First-principles data

r2SCAN with semicore states predicts that an O atom (bonded to 2 In and 2 Ga at 1.87 to 2.34 Å) in underdense amorphous InGaZnO4 of density 5.53 g/cm³ (pristine, quenched model 2) (remark: such values missed their lab check; a learned potential made the glass) has a ¹⁷O C_Q of 2.91 MHz.
LAK on r2SCAN geometries predicts that an O atom (bonded to 1 In and 3 Zn; 2.75 Å from the defect) at interstitial H (charge -1; as H on metal; nearest metals Zn at 1.7 Å, Zn at 1.8 Å, In at 2.6 Å, In at 2.9 Å and Ga at 3.0 Å) in a-InGaZnO (In:Ga:Zn = 5:1:6) (remark: such values missed their lab check; a learned potential made the glass; usually not the lowest form at this charge; the sign means little, as η is near 1) has a ¹⁷O C_Q of -2.44 MHz.